Ag2In2SeS3 (C2) was studied in r2SCAN, where its ρ_calc equals 5.07 g cm⁻³, its decomposition energy ΔE_d (compound minus competing phases) equals 2 meV per atom and its E_coh per atom equals 3.30 eV/atom.